DFT results

* low-density a-InGaZnO$_{4}$ model with ρ = 5.24 g·cm⁻³, Ga atom (bonded to 4 O at 1.79 to 1.86 Å), quenched sample no. 3, free of defects: r2SCAN with semicore states (remark: such values missed their lab check; a learned potential made the glass) gallium-71 quadrupolar coupling C_Q -17.5 MHz
* SiGe (F-43m) with Sn replacing 0.926% of the Si atoms (2.2×10²⁰ cm⁻³), neutral dopants periodically arranged in the ordered alloy, cell fixed to the undoped r2SCAN one, site point group -43m: DFT (r2SCAN) (remark: not checked against measurements) average first-shell distance around tin 2.573 Å, Sn displacement from the substitutional site 0.00 Å, ⟨d$_{NN}$⟩ of the replaced atom in the pure host 2.402 Å